Simulation summary

According to rev-vdW-DF2, a neutral Ge-on-Sn antisite defect (Ge_Sn) (site 1 of 2) in SnGe5 [P3m1, no. 156] (48 atoms per supercell) has a computed E_LUMO − E_HOMO of 0.000 eV.
According to DFT-PBEsol, a neutral Sb monovacancy (V_Sb) in cubic GaSb (32 atoms per supercell) has a computed E_LUMO − E_HOMO of 0.000 eV.
At the DFT-PBEsol level, a neutral Br vacancy (site 2 of 2) in Sc7NiBr12 [R-3] (40-atom cell) shows a computed E_LUMO − E_HOMO of 0.000 eV.
At the vdW-DF2 level, P substituting for S (site 1 of 2) in Cu2CdGeS3Te [Cm] (1 in 12) shows a computed E_LUMO − E_HOMO of 0.000 eV.
At the DFT (LDA) level, a Mn-on-Cd substitution (Mn_Cd) in stannite-type Cu2CdGeTe4 (1 out of 5) (remark: doubtful: the moment doesn't fit the electron count, so bands are partly filled on this k-mesh) shows a computed E_LUMO − E_HOMO of 0.000 eV.
At the Hartree-Fock level, a neutral F interstitial in InMnGaF6 [P312] (27-atom cell) shows a computed E_LUMO − E_HOMO of 5.213 eV.
According to DFT-PBEsol, the neutral N self-interstitial (N_i) in Sc2In3AlN6 [Cm, no. 8] (24 atoms per supercell) (remark: doubtful: the moment doesn't fit the electron count, so bands are partly filled on this k-mesh) has a computed E_LUMO − E_HOMO of 0.000 eV.
At the DFT-PBEsol level, a Ni-on-Mg substitution (Ni_Mg) in MgCN2 [R-3m, no. 166] (1 out of 16) shows a computed E_LUMO − E_HOMO of 1.414 eV.
According to DFT-HSE06, a neutral In monovacancy (V_In) (next to 2 As and 2 Sb) in In4As3Sb [P-4m2, no. 115] (32 atoms per supercell) has a computed E_LUMO − E_HOMO of 0.000 eV.
According to TM, Bi substituting for Ge (site 2 of 4) in SnSi2Ge3 [P-4m2] (1 in 12) has a computed E_LUMO − E_HOMO of 0.000 eV.
At the DD-RSH-CAM level, a Cu-on-S substitution (Cu_S) (site 1 of 3) in ZrS3 [P21/m, no. 11] (1 out of 24) shows a computed E_LUMO − E_HOMO of 0.000 eV and a maximum atom-resolved spin moment of 0.089 Bohr magnetons.
At the WC level, a neutral P-on-Be antisite in SrBe2P2 [I4/mmm] (25-atom cell) shows a computed E_LUMO − E_HOMO of 0.000 eV.
According to DFT-HSE06, HfGeSe [P4/nmm, no. 129] has a computed E_LUMO − E_HOMO of 0.000 eV.
According to DFT (LDA), a Pb-on-Ga substitution (Pb_Ga) in Ga6Ge5 [R-3c, no. 167] (1 out of 36) has a computed E_LUMO − E_HOMO of 0.000 eV.
According to ωB97X, Li2CrCl4 [C2/c, no. 15] (remark: not the ground state) has a computed E_LUMO − E_HOMO of 8.801 eV and a maximum atom-resolved spin moment of 3.689 Bohr magnetons.
At the DFT (LDA) level, a neutral S monovacancy (V_S) (site 3 of 4) in Cd2STe [R3m, no. 160] (48 atoms per supercell) shows a computed E_LUMO − E_HOMO of 0.000 eV.